When cubic CsPbCl3 (Pm-3m) is calculated with r²SCAN+D3(BJ), the K0 is 26 GPa. Experimentally, it has a bulk modulus of 20.5 GPa (cubic perovskite, 323 K, adiabatic, from single-crystal constants, pulse ultrasonic elastic constants).